We ran r²SCAN+rVV10 on the band of the antisymmetric N-H stretch of NH2 bonded to Si (2 modes per cell) at the reacting site after the step N-H* + HfCl4 → N-HfCl3* + HCl on α-cristobalite SiO2(101) with 4.9 NH2 per nm² (1.6 nm² cell) (remark: not checked against measurements; one of several forms of this termination; the product may have lower forms) and found that its out-of-plane IR intensity per cell is 5.2 km/mol.